Simulation summary

HSE06 gives BaSnS3 [Cmcm] an average electron effective mass of 0.20 m0. GGA-PBEsol gives barium hexafluoronickelate(IV) [R-3m, #166] (remark: doubtful) an average electron effective mass of 2.01 m0. r²SCAN gives AuAgRb<sub>2</sub>Cs<sub>2</sub>P<sub>2</sub> [C2, #5] an average electron effective mass of 0.47 m0. r2SCAN+D3(BJ) gives SnH<sub>3</sub>BrClF [Pnma, #62] (remark: doubtful: the result may have an error that comes from the set-up or the analysis) an average electron effective mass of 2.91 m0. mBEEF predicts that Be<sub>4</sub>CsAs<sub>3</sub> [P4/mmm, #123] has an average electron effective mass of 0.25 m0. HSE06+D3 predicts that C4H6O2 [P21/c] (remark: doubtful) has an average electron effective mass of 5.61 m0. r²SCAN predicts that Cs2MnF2Cl4 [I4/mmm] has an average electron effective mass of 1.23 m0. HSE06 predicts that Ca<sub>2</sub>RbCsAs<sub>2</sub> [P4mm, #99] has an average electron effective mass of 0.23 m0.